DFT results

Within SevenNet-0 (machine-learned potential), IrPt$_{12}$Ga$_{3}$ (space group No. 123) is found to have an elastic constant C44 of 41.95 GPa, a Poisson's ratio (Hill average) of 0.427, a longitudinal speed of sound in a polycrystal of 3.862 km/s, a transverse speed of sound in a polycrystal of 1.379 km/s and an elastic Debye temperature of 187.6 K.
Within DFT (r2SCAN), MoCu3S4 (space group P-43m) is found to have an elastic constant C44 of 18.84 GPa, a largest spin moment on one atom of 0.599 μB, a Poisson's ratio (Hill average) of 0.305, a longitudinal speed of sound in a polycrystal of 3.961 km/s, a transverse speed of sound in a polycrystal of 2.099 km/s and an elastic Debye temperature of 256.2 K.
Within DFT (r2SCAN), Hg3S2Te (space group P63mc) is found to have an elastic constant C44 of 10.48 GPa, a Poisson's ratio (Hill average) of 0.381, a longitudinal speed of sound in a polycrystal of 2.983 km/s, a transverse speed of sound in a polycrystal of 1.309 km/s and an elastic Debye temperature of 142.9 K.
Within DFT (LDA), GeBi2Sb2Se7 (space group P-3m1) is found to have an elastic constant C44 of 38.40 GPa and a Poisson's ratio (Hill average) of 0.233.
YRh2GaGe (space group P4/nmm) (on the lattice of YRh2GaSi) was studied in MACE-MPA-0 (machine-learned potential), where its elastic constant C44 equals 25.21 GPa, its Poisson's ratio (Hill average) equals 0.410, its longitudinal speed of sound in a polycrystal equals 4.711 km/s, its transverse speed of sound in a polycrystal equals 1.836 km/s and its elastic Debye temperature equals 239.8 K.
TaMoW2Co8 (space group P3m1) was studied in DFT (r2SCAN), where its elastic constant C44 equals 114.2 GPa, its Poisson's ratio (Hill average) equals 0.292, its longitudinal speed of sound in a polycrystal equals 6.138 km/s, its transverse speed of sound in a polycrystal equals 3.329 km/s and its elastic Debye temperature equals 485.0 K.
Within PET-OMat-S (machine-learned potential), Fe$_{6}$ZnSi (space group No. 187) is found to have an elastic constant C44 of 45.70 GPa, a Poisson's ratio (Hill average) of 0.342, a longitudinal speed of sound in a polycrystal of 5.340 km/s, a transverse speed of sound in a polycrystal of 2.619 km/s and an elastic Debye temperature of 385.6 K.
Within Stillinger-Weber (force field), Cd5ZnS5Te (space group P3m1) is found to have an elastic constant C44 of 31.64 GPa, a Poisson's ratio (Hill average) of 0.273, a longitudinal speed of sound in a polycrystal of 4.782 km/s, a transverse speed of sound in a polycrystal of 2.671 km/s and an elastic Debye temperature of 302.0 K.
sudburyite (PdSb) (space group P63/mmc) was studied in DFT (PBEsol) (remark: doubtful: differences from other cells or methods may come from unequal k-meshes, smearings or other settings), where its elastic constant C44 equals 45.00 GPa.
Within PET-MAD-S 1.6 (machine-learned potential), Na2TiF6 (space group P-31m) is found to have an elastic constant C44 of 38.56 GPa, a Poisson's ratio (Hill average) of 0.281, a longitudinal speed of sound in a polycrystal of 5.292 km/s, a transverse speed of sound in a polycrystal of 2.923 km/s and an elastic Debye temperature of 415.8 K.
Within DFT (PBEsol), Al$_{4}$B$_{2}$As$_{5}$Sb (space group No. 156) (cell parameters taken from Ga$_{4}$B$_{2}$As$_{5}$Sb) is found to have an elastic constant C44 of 33.30 GPa, a Poisson's ratio (Hill average) of 0.281, a longitudinal speed of sound in a polycrystal of 5.685 km/s, a transverse speed of sound in a polycrystal of 3.137 km/s and an elastic Debye temperature of 380.4 K.
Hf5Fe4Ge (space group P4/mmm) was studied in MACE-MPA-0 (machine-learned potential) (remark: doubtful: the cell is unstable against strain in DFT), where its elastic constant C44 equals 13.08 GPa, its Poisson's ratio (Hill average) equals 0.393, its longitudinal speed of sound in a polycrystal equals 3.602 km/s, its transverse speed of sound in a polycrystal equals 1.514 km/s and its elastic Debye temperature equals 201.8 K.